[r²SCAN ΔSCF on r²SCAN+rVV10 geometries] pristine Mo(110), C atom (bonded to H and 2 C, and to Mo of the surface; C-C 1.44 to 1.47 Å, C-surface Mo 2.46 Å) of intact adsorbed thiophene, surface concentration Γ = 0.89 nm⁻² (remark: its lab check passed, but had no case like this; at best metastable, as a reacted form is lower): C 1s core-level binding energy (CLBE, Fermi-level reference, aligned to one measured peak) = 284.59 eV
[DD-PBE0] a-InGaZnO₄ (cooled at 3 K/ps) with interstitial O, at a site where it rests at charge 0 as a peroxide ion, with O bonded to Zn at 1.97 Å, Ga at 2.11 Å, In at 2.29 Å, and O bonded to Zn at 2.08 Å, Zn at 2.14 Å, Fermi level at the conduction band minimum, against ½O2 (remark: a learned potential made the glass; not checked against measurements, and a related check on crystals missed; a single hole may be bound too weakly; one site in one model): E_f (q = -1) = -0.09 eV
[transition-state theory on ωB97M-V//r²SCAN+rVV10 (no better than guessing on published processes)] a-Si₃N₄ (4.3 NH₂/nm², 4.3 NH/nm²) vs. a-SiO₂ (4.1 OH/nm²), initial uptake of HfCl4 after the inhibitor acetylacetone (enol) (100 Pa; a layer with a one-molecule gap in each cell wherever it stays), under 10 Pa of precursor (remark: r2SCAN+rVV10 missed its lab check on sticking probabilities; first steps on ideal surfaces, not a film's selectivity; one patch of a glass that a learned potential made; the slab has a lower form; this approach missed its lab check on selectivity; uptake on Si3N4 may be too high): log10(R_Si₃N₄/R_SiO₂) for uptake at 150 °C = 0.0, log10(R_Si₃N₄/R_SiO₂) for uptake at 250 °C = 0.0, log10(R_Si₃N₄/R_SiO₂) for uptake at 350 °C = 0.0
[RPBE] MoSi₂ (I4/mmm, no. 139), C11b phase, pure shear stress on the (001) plane in the [100] direction (remark: not checked against measurements): engineering shear strain at peak shear stress = 23.4 %
[PBE0-D3(BJ)//ωB97X-D3(BJ)] SiH₃⁻ formation from gaseous Co(SiH₃)(CO) by electron-induced ion-pair dissociation, leaving Co(CO)⁺ (remark: not checked against measurements): thermochemical reaction threshold ΔE(0 K) = 8.21 eV
[HSE06] monoclinic HfO₂ (P2₁/c, no. 14), chromium replacing hafnium, spin-polarized, total moment 1 μB at charge state +1 and 2 μB at charge state 0: (+1/0) CTL above the VBM = 0.73 eV, (+1/0) CTL below the CBM = 4.99 eV
[r²SCAN] amorphous In-Ga-Zn oxide (In:Ga:Zn = 2:1:3), H atom (of a hydroxyl; nearest O at 0.970 and 1.98 Å; its O has Zn at 1.89 Å (which has 4 O), Zn at 2.04 Å (5 O), In at 2.30 Å (6 O)) at interstitial H (charge +1; as a hydroxyl; nearest metals Zn at 2.3 Å, Zn at 2.4 Å, Ga at 2.5 Å, In at 2.9 Å and In at 2.9 Å) (remark: such values missed their lab check, which had only other elements; a learned potential made the glass): C_Q(²H) = 0.281 MHz, η_Q = 0.03
[RPBE on rescaled r²SCAN geometries] IrAl (Pm3̄m, no. 221), suspended (110)-oriented film, 0.64 nm in thickness,, 3-atomic-layer slab, ordered H adsorption on the top side at a coverage of 7.9 × 10¹⁴ atoms/cm², conduction along [11̄0] at 300 K (remark: not checked against measurements): Sharvin conductance per unit width = 4.19 G₀/nm, ballistic conductance per unit area = 0.505 ×10¹⁵ S/m², specific ballistic conductance (G/A) divided by its bulk value = 1.57, ratio of electrical conductivity to that of the bulk for a common constant relaxation time = 1.08, fraction of the adsorbate-free film's ballistic conductance along the same lattice direction = 0.590
[PBEsol ΔSCF on r²SCAN+rVV10 geometries] clean Si-Co-Si trilayer-terminated CoSi₂(111), surface Si atom (bonded to 3 Co and 3 Si, and to F of the adsorbate; 0.1 Å below the adsorbate-free surface's top heavy atom; one of 2 alike) beside reacted SF4 (split into FS (on Co and Si) and 3 × F (on Si)), surface concentration Γ = 0.91 nm⁻² (remark: its lab check passed, but had no case like this; other products may be lower): Si 2p3/2 core-level binding energy (CLBE, Fermi-level reference, aligned to one measured peak) = 100.05 eV, silicon 2p3/2 core-electron binding energy shift (ΔCEBE) from the same level in the substrate = 0.47 eV
[ωB97M-V//r²SCAN+rVV10] chlorine-passivated Si₀.₅Ge₀.₅(100)-(2×1) surface with a single Cl on every dimer atom, reaction BCl3 → BCl2* + Cl* (with further changes of bonds, opening one of the surface's Si-Ge bonds), in-plane cell area 1.22 nm² (remark: not checked against measurements; one random arrangement of the alloy; other bonds change too): ΔE_r for forming the adsorbed products from the non-interacting reactants = 0.75 eV
[DD-PBE0] substitutional N at the O site in amorphous Ga₂O₃, at the oxygen site whose three bonds to gallium measured 1.79, 1.86 and 1.98 Å before defect formation (remark: a learned potential made the glass; not checked against measurements, and a related check on crystals missed; one site in one model): O vacancy filling energy relative to ½N₂ (q = 0 empty, q = -1 filled, E_F at the CBM, negative if exothermic) = -0.85 eV, O vacancy filling energy relative to ½N₂ (q = +2 empty, q = -1 filled, E_F at the CBM, negative if exothermic) = -4.54 eV
[rev-vdW-DF2] AlH(N(CH3)3) adsorbed on Al-terminated γ-TiAl(110): shortest Al-Ti distance (adsorbate Al, surface Ti) = 2.56 Å, shortest Al(adsorbate)–Al(surface) bond length = 2.56 Å, shortest H-Al distance (adsorbate H, surface Al) = 1.80 Å, length of the Al–N bond in the adsorbed state = 2.08 Å, length of the C–N bond in the adsorbed state = 1.49 Å, length of the Al–H bond in the adsorbed state = 1.79 Å
[HSE06 on r²SCAN geometries] amorphous oxide of Ga and Zn in the atomic ratio 5:1, O vacancy (charge +1; the missing O was bonded to 2 Ga and 1 Zn; nearest metals Ga at 1.6 Å, Ga at 1.7 Å, Zn at 2.2 Å, Ga at 2.9 Å and Ga at 3.2 Å) (remark: not checked against measurements; a learned potential made the glass; this form is never the stable one in HSE06): overall ESR hyperfine broadening from In, Ga and H nuclei (standard deviation σ) = 61.3 mT, root-mean-square width of the entire electron spin resonance spectrum arising from indium, gallium and hydrogen hyperfine interactions (neglecting the nucleus that broadens it most) = 34.8 mT, spin delocalization (participation ratio, fraction of the ~170-atom cell) = 0.043
[harmonic transition-state theory on optB88-vdW//rev-vdW-DF2] reaction Co(iPr-dad)* → Co* + iPr-dad* on Co/Si-terminated CoSi(100), iPr-dad: 1,4-diisopropyl-1,4-diazabutadiene (remark: the same calculation in rev-vdW-DF2 missed its lab check on barriers; the barrier may be too low, as DFT didn't follow the whole path; a much lower path may exist): log10 of the forward rate constant in s⁻¹ at 200 °C = -5.5, log10 of the forward rate constant in s⁻¹ at 300 °C = -2.2, log10 of the forward rate constant in s⁻¹ at 400 °C = 0.1, log10 of the backward rate constant in site⁻¹ s⁻¹ at 300 °C and unit coverages = 4.5
[RPBE ΔSCF on r²SCAN+rVV10 geometries] pristine Rh(111), C atom (bonded to 2 H, O and C) of intact adsorbed EtOH, surface concentration Γ = 1.01 nm⁻² (remark: not checked against measurements): core-level C 1s binding-energy shift (relative to C bonded to 2 H, O and C in gaseous EtOH, after adding the adsorbate-free surface's work function) = -1.11 eV
[r²SCAN+rVV10] monoclinic (P21/c) Hf0.5Zr0.5O2 with La on 12.5% of the cation sites, Si on 6.25% of the cation sites and compensating vacancies on 3.12% of the O sites, stress-free, one quasi-random Hf13Zr13La4Si2O62 cell (remark: not checked against measurements): pseudocubic short-axis length = 5.209 Å, intermediate pseudo-cubic cell parameter = 5.234 Å, longest pseudocubic axis = 5.336 Å